First-principles data

According to r2SCAN on HSE06 geometries, an As-for-Si substitution (AsSi) in α-quartz silicon(IV) oxide (charge 0, spin 1/2, about C2 symmetry, nucleus: O with 1 Si at 1.63 Å and 1 As at 1.74 Å, 1.74 Å from the atom with the most spin, mean of 2 alike) (remark: this charge is never the stable one) has a CQ(¹⁷O) of -7.67 MHz and a spin density integrated over the atom's Voronoi cell of 0.040 electrons.
According to r2SCAN on HSE06 geometries, an oxygen–aluminum divacancy (VO–VAl) in theta-aluminum(III) oxide (charge +2, spin 3/2, on the Al site with 4 O at a mean 1.77 Å and the O site with 3 Al at a mean 1.83 Å, about Cs symmetry, nucleus: O with 2 Al at 1.90 to 1.91 Å, with the most spin) (remark: the ground state is unsure) has a CQ(¹⁷O) of -15.0 MHz and a spin density integrated over the atom's Voronoi cell of 0.891 electrons.
At the r2SCAN on HSE06 geometries level, interstitial Hf in monoclinic HfO2 (P21/c) (charge +3, spin 1/2, about C1 symmetry, nucleus: O with 4 Hf at 2.04 to 2.22 Å, 2.04 Å from the atom with the most spin) (remark: the sign means little, as η is near 1) shows a CQ(¹⁷O) of -1.58 MHz.